compound, space group, case, theory, remark, result
Ru3RhPt, P3m1, -, HSE06, -, E_f 0.04 eV atom⁻¹
monoclinic NaAgV2O4F4, P2/c, "point defect Mo_V, on 1 of 8 sublattice sites", r²SCAN, -, computed gap between the highest occupied and lowest unoccupied levels 0.601 eV
triclinic Sb2SnSe5, P1, "neutral point defect V_Se (site 2 of 5), 32-atom supercell, elemental reference states", rVV10, -, ΔEf 0.86 eV
monoclinic AgCu2, Cm, -, SCAN+rVV10, -, density of states N(E) averaged over approximately EF ± 0.4 eV 0.287 states/eV per atom
KMnF3, -, "(100) film, about 9 Å thick, with Br for the outermost F", GGA-PBEsol, -, E_vac − E_VBM 5.26 eV
monoclinic LiZnCl3, C2/m, "neutral point defect Cl_i, 30-atom supercell, elemental reference states", MACE-MPA-0+D3(BJ) (machine-learned potential), doubtful, ΔEf 0.44 eV
triclinic Ag2CdSiS2Se2, P1, -, r²SCAN, -, electron effective mass 0.17 m_0
triclinic LaLu7Si8O28, P1, -, r²SCAN, -, theoretical density 6.438 g/cc; mean nearest-neighbour distance 1.731 Å; unit-cell parameter a 6.597 Å; lattice constant b 6.617 Å; unit-cell edge length c 12.03 Å; average distance between Lu and its 7 nearest neighbours 2.299 Å